Computed values

Task: estimate the DFT-PBE result for CaHfAs2 in R-3m (under -0.5% of biaxial strain in the (0001) plane ({111} on the underlying cubic axes)).
Answer: electronic DOS in a window of about ±0.4 eV centered on the Fermi energy 0.165 states/eV per atom